DFT results

With r2SCAN, we obtain for trigonal TiCo₂As₂ (P3̄m1) a DOS within ~0.2 eV of E_F of 0.732 states/eV per atom.